{"formula": "orthorhombic ordered Cd0.25Hg0.75S", "sg": "No. 25", "xc": "revPBE0", "calculated band gap [eV]": 1.55}